With LAK on r²SCAN geometries, we obtain for an In atom (bonded to 6 O at 2.07 to 2.62 Å) in amorphous InGaZnO4 cooled from the melt at 270 K/ps (melt-quench model no. 4, without defects) (remark: such values missed their lab check, which had only other elements; a learned potential made the glass) a ¹¹⁵In quadrupolar coupling constant C_Q of 286 MHz.